| formula | symmetry | system | theory | result |
|---|---|---|---|---|
| LaMgNi$_{4}$ | F-43m, No. 216 | Li incorporated on the Mg sublattice (Li$_{Mg}$), 1 in 4 | DFT (PBEsol) | substitutional energy 0.2 eV |
| BeP2 | C2/c | Li substituting for P (site 4 of 5), 1 in 32 | r2SCAN meta-GGA | theoretical largest gap near E$_{F}$ 0.576 eV; theoretical energy of the lowest unoccupied state relative to the highest occupied state 0.576 eV |